{"compound": "CaHgI2", "space_group": "R-3m", "method": "DFT (r2SCAN)", "remark": "without LO-TO splitting", "highest Γ-point phonon frequency [1/cm]": 212}